First-principles data

formula  case  functional  remark  result
protonolysis reaction NiCl2(g) + CH3OH(g) → Ni(CH3O)Cl(g) + HCl(g)  -  ωB97X-D3(BJ)  -  Ni-Cl distance (reacting bond in the first reactant) 2.07 Å; Ni-Cl Mayer bond order (reacting bond in the first reactant) 1.15; Hirshfeld charge on the Ni in the first reactant 0.41 e; H-O distance (reacting bond in the second reactant) 0.96 Å; H-O Mayer bond order (reacting bond in the second reactant) 0.98
one Cl atom replacing one O atom in amorphous Ga-Zn oxide (Ga:Zn atomic ratio 1:1)  at an O site originally bonded to Ga at 1.84 Å, Ga at 1.86 Å, Zn at 1.94 Å, Fermi level at the conduction band minimum, against ½Cl2 and ½O2  HSE06 hybrid DFT  a learned potential made the glass; not checked against measurements; one site in one model; includes a lasting rearrangement of the glass  formation energy (charge -1) 3.01 eV
Al2O3 on In0.5Ga0.5As(001) with cation termination  Ga dangling bond (backed by two As and one O) (charge +1; 0.9 Å into the In0.5Ga0.5As from the interface; nearest its centre are Ga at 0.0 Å, O at 1.8 Å and As at 2.4 Å) in a stack  PBEsol on HSE06 geometries  atoms' shifts narrowly missed their lab check; one small model of the interface; the alloy is an ordered stand-in  initial-state In 3d binding-energy shift caused by the defect (one atom 4.2 Å from the defect's centre) 0.16 eV; initial-state O 1s binding-energy shift caused by the defect (one atom 4.3 Å from the defect's centre) 0.23 eV; initial-state As 3d binding-energy shift caused by the defect (one atom 4.3 Å from the defect's centre) 0.19 eV; initial-state Ga 2p binding-energy shift caused by the defect (one atom 4.3 Å from the defect's centre) 0.26 eV
dissociative electron ionisation of an isolated ZrCl2I molecule into ZrClI⁺, atomic chlorine and 2 outgoing electrons  -  PBE0-D3(BJ)//ωB97X-D3(BJ)  not checked against measurements  thermochemical threshold energy at 0 K 12.27 eV